Sn(OH)2F–OSn(OH)3 + H3O⁺(aq) (Sn–O acid hydrolysis, SnO2 cluster model), 1 M etchant, +3 explicit H2O, hydrolytic cleavage by LC-ωPBE-D3(BJ)/SMD//B3LYP-D4 (remark: this method missed its lab check; the change with temperature is unreliable; the metal has fewer neighbors than in many solids, so may react far more easily than its film; the metal may hold too few waters; ωB97M-V's barriers on metals are below measured ones; forms with a further bridge, which can be much lower, were left out) -> log10 of the per-bond transition state theory rate in s⁻¹ at 80 °C in 1 M etchant 6.3, log10 of the per-bond transition state theory rate in s⁻¹ at 160 °C in 1 M etchant 7.4
wurtzite GaN, (0001) film at +1% biaxial strain by DFT (LDA) (remark: not checked against measurements) -> longitudinal wave velocity along the c axis at constant electric displacement 8.00 km s⁻¹
(32-54) TB in WC-type MoP by DFT (r2SCAN) -> distance from the center of the largest interstitial hole to the nearest nucleus 2.30 Å
HfO2 in Pca21, C on O's site, charge +1, spin 1/2, on the O site with 4 Hf at a mean 2.18 Å, about C1 symmetry, nucleus: O with 3 Hf at 2.04 to 2.22 Å, 2.56 Å from the atom with the most spin by hybrid DFT (HSE06) (remark: the electron may be partly the host's own) -> ¹⁷O A_iso -21.0 MHz, ¹⁷O axial hyperfine parameter b with A∥ = a + 2b -6.62 MHz, ¹⁷O quadrupole coupling constant 1.94 MHz, asymmetry parameter η 0.14, atomic spin population (Voronoi partitioning) 0.044 electrons, s-projected spin magnetization within the atom's PAW sphere 0.003 electrons
a-InGaZnO (In:Ga:Zn = 4:2:3), O atom (bonded to 1 In, 1 Ga and 2 Zn; 2.94 Å from the defect) at an O vacancy holding two H (charge +2; as one H on metal and a hydroxyl; the missing O was bonded to 2 In and 2 Ga; nearest metals Ga at 1.8 Å, Ga at 2.2 Å, In at 2.4 Å, In at 2.5 Å and Zn at 3.5 Å) by DFT (r2SCAN) (remark: not checked against measurements; a learned potential made the glass; without the cell's charged background, about 0.2 eV higher per unit of positive charge; with the core hole its sign may differ) -> initial-state contribution to the O 1s binding energy shift from the average over O atoms in the defect-free film 0.44 eV, initial-state chemical shift of the O 1s XPS binding energy from the same atom's defect-free value -0.02 eV
Si–N bond cleavage in SiH2(NH2)-NHSiH3 (a cluster model of H-rich nitride or polysilazane) by HF2⁻ in aqueous solution, 3 extra explicit H2O, [etchant] = 1 M, associative pathway by LC-ωPBE-D3(BJ)/SMD//B3LYP-D4 (remark: this method missed its lab check) -> ΔG of the reactant complex vs. separated reactants (25 °C) 21.9 kJ/mol, relative Gibbs energy of TS1 (Si-F formation, 25 °C, separated reactants taken as zero) 37.1 kJ/mol, ΔG for forming the first intermediate, an adduct, from the separate reactants at 25 °C -33.8 kJ/mol, G_rel(TS2) at 25 °C (Si–F bond making, isolated reactants = 0) 12.5 kJ/mol, Gibbs free energy of the second intermediate (adduct) relative to the separated reactants at 25 °C -6.3 kJ/mol, TS3 free energy referenced to the free reactants (H transfer, 25 °C) 3.3 kJ/mol
gaseous ZrH(NHMe)3, name: hydridotris(methylamido)zirconium by ωB97M-V//ωB97X-D3(BJ) (remark: not checked against measurements; the ion is at best metastable) -> adiabatic electron affinity (AEA) -0.29 eV, vertical detachment energy of the anion 0.21 eV
reaction Al(MeCp)I2* → AlI2* + (MeCp)* on Al/Sc-terminated Al3Sc(111) by harmonic transition-state theory on r2SCAN+rVV10//rev-vdW-DF2 (remark: the same calculation in rev-vdW-DF2 missed its lab check on barriers) -> log10(kf/s⁻¹) at 200 °C 10.7, log10(kf/s⁻¹) at 300 °C 11.0, log10(kf/s⁻¹) at 400 °C 11.2, 300 °C reverse rate constant per site at unit coverages, log10(k/s⁻¹) 8.4, log10 of the probability of reaction per surface impingement from the gas at 300 °C 0.0
amorphous SiO2 with 4.1 OH per 100 Å² of surface, HfCl4 adsorbed on a full inhibitor layer of HCOOH (bound by HCOOH + OH* → CHO2* + H2O; 4.1 per nm²), surface cell area 1.45 nm², p = 10 Pa by transition-state theory on ωB97M-V//r2SCAN+rVV10 (remark: not checked against measurements; one patch of a glass that a learned potential made; the slab has a lower form; with estimated vibrations) -> lg θeq for molecular adsorption at 250 °C, with no reactions considered -0.6
the gas-phase dissociative electron attachment e⁻ + C5F12 → CF3CF2CF2CF2CF2⁻ + F, parent molecule: perfluoropentane by r2SCAN-D4//ωB97X-D3(BJ) (remark: not checked against measurements) -> thermochemical threshold at 0 K 3.25 eV
a-InGaZnO (In:Ga:Zn = 3:1:1), Ga atom (bonded to 4 O; 2.37 Å from the defect) at interstitial H (charge -1; as a hydroxyl; nearest metals Ga at 2.4 Å, Zn at 2.7 Å, Ga at 2.8 Å, Zn at 2.8 Å and Zn at 3.0 Å) by DFT (r2SCAN) (remark: not checked against measurements; a learned potential made the glass; it may ionize in a larger cell; metals trap two of the electrons, and in HSE06 such forms are almost never as stable as charge +1; includes a lasting rearrangement of the glass; without the cell's charged background, about 0.2 eV higher per unit of positive charge; with the core hole its sign may differ) -> initial-state contribution to the Ga 1s binding energy shift from the average over Ga atoms in the defect-free film 0.03 eV, initial-state chemical shift of the Ga 1s XPS binding energy from the same atom's defect-free value 0.05 eV
single cobalt adatom on Mo(110) whose surface layer is a quarter W by r2SCAN+rVV10 (remark: not checked against measurements; functionals disagree on its spin; the added element's arrangement is assumed) -> hopping barrier along the easiest diffusion direction 0.513 eV
hexagonal molybdenum ditelluride, In substituting for Mo by r2SCAN+rVV10 with HSE06 band edges (remark: not converged with the cell's size; a charge may not be stable; this method missed its lab check) -> (+/0) thermodynamic transition level above the valence band edge 0.35 eV, (+/0) thermodynamic transition level below the conduction band edge 0.84 eV
the gas-phase ion-pair formation e⁻ + BH(OH2) → B(OH2)⁺ + H⁻ + e⁻ by CCSD(T)//ωB97X-D3(BJ) (remark: not checked against measurements; a structure keeps a stray imaginary mode; the neutral has a lower form) -> thermochemical threshold at 0 K 9.01 eV
substitutional N at the O site in amorphous InGaZnO4, former O site (originally Zn/Zn/In/Zn neighbors at 1.92/1.95/2.09/2.22 Å), EF at CB edge, vs. 1/2 N2 and 1/2 O2 by DFT (r2SCAN) (remark: a learned potential made the glass; not checked against measurements, and a related check on crystals missed; one site in one model) -> defect formation energy, q = +1 5.54 eV, defect formation energy, q = -1 4.37 eV
hydroxylated α-phase Al2O3(0001) with 15.3 bridging OH per nm², after adsorbing 2.9 HCl per nm², in-plane supercell area: 1.37 nm2 by r2SCAN+rVV10 -> mean net atomic charge (Bader) before modification, surface O that gains 1 added H neighbors -1.50 e, ⟨q_Bader⟩ after modification, surface O coordinated by 1 added H -1.42 e, mean O–Al back-bond length before modification, for back bonds that stay intact, surface O bonded to 1 of the added H 1.871 Å, final mean length of surviving O–Al back bonds at surface O coordinated by 1 added H 1.975 Å